{"formula": "rhombohedral BiAgAsI", "sg": "R3m, No. 160", "xc": "MACE-MPA-0+D3(BJ) (machine-learned potential)", "K_0 [GPa]": 39}
{"formula": "α-GeTe", "sg": "R3m, No. 160", "case": "under uniaxial strain of -1.2% in the [0001] direction", "xc": "HSE06@PBE", "remark": "doubtful: the step to a band edge, which was taken from another method's bands, may not hold here", "calculated energy band gap [eV]": 0.66, "measured": "unstrained GeTe (R3m): optical gap 0.8 eV (crystalline, approximate absorption edge, probably Burstein-shifted above the true gap)"}
{"formula": "trigonal CdZnO2 (cadmium zinc oxide)", "sg": "P3m1, No. 156", "case": "with the lattice vectors of MgZnO2", "xc": "r2SCAN+rVV10", "remark": "without LO-TO splitting", "highest optical phonon frequency at Γ [cm^-1]": 663}
{"formula": "trigonal Ge4Si5C3", "sg": "P3m1, No. 156", "xc": "r2SCAN+D3(BJ)", "remark": "doubtful", "density of states within about 0.4 eV of the Fermi energy [states/eV per atom]": 0.122}
{"formula": "hexagonal Ta2NbN3 (tantalum niobium nitride)", "sg": "P-62m, No. 189", "case": "-0.5% biaxial strain parallel to (0001)", "xc": "GGA-PBEsol", "density of states within about 0.4 eV of the Fermi energy [states/eV per atom]": 0.079, "E(ε) − E(0) [meV/atom]": 1.357, "average of the two in-plane principal stresses (tension taken as positive) [GPa]": -4.180}
{"formula": "tetragonal SrVSb2 (strontium vanadium antimonide)", "sg": "I4/mmm, No. 139", "case": "+1% biaxial strain parallel to (110), zero out-of-plane strain", "xc": "MACE-MPA-0 (machine-learned potential)", "E(ε) − E(0) [meV/atom]": 1.787, "average of the two in-plane principal stresses (tension taken as positive) [GPa]": 1.003}
{"formula": "monoclinic InGa3Al2N6 (indium gallium aluminum nitride)", "sg": "Cm, No. 8", "xc": "GGA-PBE", "electron band mass [mₑ]": 0.21}
{"formula": "tetragonal LiInO2 (lithium indium oxide)", "sg": "I41/amd, No. 141", "case": "+2% axial strain along [001] at fixed cross-section", "xc": "HSE06@PBE", "calculated smallest direct gap [eV]": 3.958}